bcc W(110) / Mo-terminated A15 Mo3Si(001) junction, stack given from the bottom upwards, 20:6 matched surface cells, coherency strain up to 1.7%, azimuthal misorientation 10° between successive crystals' close-packed rows by r²SCAN (remark: this method missed its lab check; an idealized interface; a lower structure may exist) => W_ad (Mo3Si on W) 5.11 J m⁻²
N-terminated rock-salt TaN(111)/fcc Cu(111) interface, stack given from the bottom upwards, 9:13 matched surface cells, coherency strain up to 1.2%, azimuthal misorientation 14° between successive crystals' close-packed rows by r²SCAN (remark: this method missed its lab check; an idealized interface) => interfacial work of adhesion between the TaN underlayer and the Cu overlayer 1.00 J m⁻²
bcc Mo(110)/CsCl-type RhAl(110) interface, listed bottom to top, 4:2 surface-cell match, strain ≤ 2.9%, close-packed rows parallel by RPBE (remark: the same calculation in r2SCAN missed its lab check; an idealized interface) => W_ad (RhAl on Mo) 3.81 J m⁻²
hcp Ru(0001) / L12 Al3Zr(111) junction, stack given from the bottom upwards, 13:3 matched surface cells, coherency strain up to 1.3%, azimuthal misorientation 16° between successive crystals' close-packed rows by r²SCAN (remark: this method missed its lab check; an idealized interface) => W_ad (Al3Zr on Ru) 3.75 J m⁻²